Computed values

formula & symmetry & system & theory & remark & result \\
\hline
La2AgP2O & C2/m & (110) surface, 8.0 Å film & HSE & - & E$_{surf}$ 1.0 J m⁻² \\
2H-NbSe2 & P63/mmc & - & r2SCAN+D3(BJ) & - & density of states within about 0.4 eV of the Fermi energy 0.707 states/eV per atom \\
rhombohedral Fe$_3$Ga$_2$(11-20) surface & #166 & 4.0 Å film & GGA-PBEsol & - & WF 4.5 eV \\
tetragonal NbNi$_2$(001) surface & #139 & 3.9 Å film & HSEsol & - & WF 5.1 eV \\
orthorhombic EuNiSi$_2$(001) surface & #63 & 8.0 Å film & GGA-PBEsol & not the ground state & WF 4.0 eV \\
orthorhombic CsKC$_2$(010) surface & #62 & 11.7 Å film & HISS & - & valence band maximum below the vacuum level 4.5 eV \\
hexagonal CrSnO$_2$ & #194 & neutral Cr interstitial, 32-atom cell, from the pure elements & r2SCAN+rVV10 & doubtful: it includes the strain energy of another functional's geometry & defect formation energy 2.8 eV \\
triclinic Pt$_8$SeS$_7$ & #1 & - & GGA-PBEsol & - & mixing energy relative to PtS and PtSe in the P42/m structure 6.237 meV per atom \\
monoclinic Sr$_3$CaAl$_8$ & #8 & neutral Sr vacancy (next to 12 Al, 3 Ca and 1 Sr), 36-atom cell, from the pure elements & r²SCAN & doubtful & defect formation energy 2.0 eV \\
monoclinic ScHf$_2$Zn$_9$(100) surface & #12 & 12.5 Å film & r2SCAN+SOC & - & WF 4.1 eV \\
Nb7Fe6 & R-3m & - & N12 & - & magnetic moment 0.6 Bohr magnetons per atom \\
NiAl7 & Fm-3m & neutral Al vacancy (next to 12 Al), 64-atom cell, Al-rich & GGA-PBEsol & - & defect formation energy 0.6 eV \\
tetragonal LaRh$_2$B$_2$N & #139 & neutral antisite B on the Rh sublattice, 30-atom cell & r2SCAN+SOC & - & density of states within about 0.4 eV of the Fermi energy 0.238 states/eV per atom \\
monoclinic BiSO$_3$F(010) surface & #11 & 3.5 Å film & LDA & doubtful: it includes the strain energy of another functional's geometry & E$_{surf}$ 0.5 J m⁻² \\
tetragonal YMo$_2$Si$_2$C & #123 & - & r2SCAN+SOC & - & density of states within about 0.4 eV of the Fermi energy 0.492 states/eV per atom \\
monoclinic strontium cobalt tungstate & - & Mo replacing W, 1 in 4 & HSE & - & total spin moment per cell 12 Bohr magnetons; maximum site-projected spin moment 2.701 Bohr magnetons \\
Ti2GaC MAX phase & P63/mmc & Tl substituting for Ga, 1 in 8 & r2SCAN+SOC & - & density of states within about 0.4 eV of the Fermi energy 0.357 states/eV per atom \\
monoclinic Zr$_2$VTe$_6$ & #12 & two-dimensional crystal, 2 layers & HSE06+D3(BJ) & - & WF 5.5 eV \\
cubic ScTiCo$_2$(110) surface & #225 & 8.5 Å film & optPBE-vdW & - & WF 4.1 eV \\
tetragonal MnCo$_2$Al$_3$(110) surface & #123 & 4.0 Å film & r²SCAN & doubtful & WF 4.5 eV \\
tetragonal NbRu$_3$Ge$_2$ & #123 & neutral Ge vacancy, 24-atom cell & HSE & - & density of states within about 0.4 eV of the Fermi energy 0.419 states/eV per atom \\
rhombohedral BaPdGe$_2$(11-20) surface & #166 & 4.3 Å film & r2SCAN+SOC & doubtful & WF 3.0 eV \\
trigonal Ga$_2$Al$_2$P$_3$Sb & #156 & neutral antisite Al on the Sb sublattice, 32-atom cell & GGA-PBEsol & - & calculated ε(lowest unoccupied) − ε(highest occupied) 0.000 eV \\
Hf3ZrSe8 & P1 & - & LAK & - & harmonic mean of the directional hole effective masses 0.320 m_e \\